Computed values

NaLiMg2F6 in Amm2 was studied in PBEsol+D3(BJ) (remark: doubtful: it includes the strain energy of another functional's geometry), where its formation energy referenced to the Cmcm phases of NaMgF3 and LiMgF3 equals 6.716 meV per atom.